Calculated properties

Q: What does optB88-vdW give for Ga2PN (space group P-4m2)?
A: The energy of mixing from GaN and GaP in the F-43m structure is 227.3 meV/atom.